{"compound": "sulvanite-type NbCu₃Te₄", "system": "at T = 600 K", "method": "r2SCAN+rVV10", "median free path (heat carriers) [nm]": 41, "median speed (heat carriers) [km/s]": 1.7, "median lifetime (heat carriers) [ps]": 24}
{"compound": "GeAs2-type silicon diphosphide", "system": "at T = 600 K", "method": "r2SCAN+rVV10", "median free path (heat carriers) [nm]": 51, "median speed (heat carriers) [km/s]": 3.3, "median lifetime (heat carriers) [ps]": 13}